DFT results

- GeSi2C2Sn (space group P3m1), gallium-on-germanium substitution, on 1 of 4 sublattice sites: TPSS electronic DOS in a window of about ±0.4 eV centered on the Fermi energy 0.126 states/eV per atom
- Hf2Ga (101) surface (space group I4/mcm), thickness t = 8.3 Å: PBE mean nearest-neighbour distance 2.773 Å, film thickness (nucleus to nucleus) 6.625 Å, minimum distance between any two atoms 2.669 Å
- Zr2CN (10-10) surface (space group R-3m), thickness t = 4.7 Å: PBE computed E_g 0.00 eV
- Cd5HgS6 (space group P3m1), As substituting for S (site 1 of 6), 1 in 18: PBEsol energy of substitution 2.38 eV
- PtRu2GaAl2 (100) surface (space group Cmmm), thickness t = 10.6 Å: PBEsol (remark: doubtful: it includes the strain energy of another functional's geometry) surface energy per unit area 2.24 J m⁻²
- InGaAl6B4As12 (space group P1): PBEsol effective mass of electrons 0.12 m₀
- PtHgIn (space group P42/mmc), gold-on-platinum substitution, Au doping level: 25%: PBEsol lattice parameter a 4.509 Å, cell length c 6.505 Å, ⟨d⟩ from the doped site to its 8 NNs 2.828 Å, volume change per atom 1.545 %
- Hf2TiC3 (space group I4/mmm), (110) surface, 11.3 Å film: vdW-DF-cx E_vac − E_F 4.31 eV
- PtFeCoNi5 (space group Immm): PBEsol formation energy per atom -0.05 eV per atom
- AlGaAs2 (space group Cm): HSE06@PBE computed E_g 1.72 eV
- ruthenium metal, (0001) slab, film thickness ~13 Å: PBE electronic DOS in a window of about ±0.2 eV centered on the Fermi energy 0.970 states/eV per atom
- Ni2AlBi (100) surface (space group Pmn21), thickness t = 7.9 Å: LDA electronic DOS in a window of about ±0.2 eV centered on the Fermi energy 0.536 states/eV per atom
- Na3AsP2H18 (space group P-3m1): PBE mixing energy relative to NaPH6 and NaAsH6 in the R-3m structure 1.475 meV atom⁻¹
- SrInAl2Sb (11-20) surface (space group P3m1), thickness t = 9.0 Å: PBEsol mean nearest-neighbour distance 2.872 Å, film thickness (nucleus to nucleus) 7.133 Å, minimum distance between any two atoms 2.743 Å
- wurtzite AlP (space group P63mc), (11-20) surface, 11.6 Å film: SevenNet-0 (machine-learned potential) surface energy per unit area 0.78 J m⁻²
- Rh2O3(II)-type aluminum oxide (100) surface, thickness t = 7.1 Å: LDA computed E_g 4.00 eV; vs measured: bulk Al2O3 (hR10, R-3c): band gap = 8.7 eV (ceramic, >99% purity)